DFT results

dielectric-dependent range-separated hybrid r2SCAN predicts that Ge_Te in free-standing monolayer 2H-MoTe2 (remark: a charge is only barely stable; such values missed their lab check) has an ε(+1/0) − E_v of 0.11 eV, a donor ionization energy (+1/0) of 1.80 eV and a Fermi-level position of the +1/0 charge-state transition, with the vacuum level as zero of -5.29 eV.
HSE06 on r2SCAN+rVV10 geometries predicts that magnesium- and germanium-codoped wurtzite AlN, with 4.17% and 4.17% of cation sites occupied, respectively (stress-free, Al44Mg2Ge2N48 SQS supercell, one configuration) (remark: this method missed its lab check) has a theoretical energy gap (counting any defect levels) of 5.1 eV.